DFT results

Within r2SCAN+U, Cs2CuAuF8 (space group No. 71) is found to have a volume of 17.9 Å³/atom.
CaPdF4 (space group No. 14) was studied in r2SCAN, where its volume equals 13.6 Å³/atom.
Within r2SCAN+U+rVV10, YCrF6 (space group No. 12) is found to have a volume of 12.7 Å³/atom.
Within r2SCAN+rVV10, CoPt2Te6 (space group No. 162) is found to have a volume of 24.1 Å³/atom.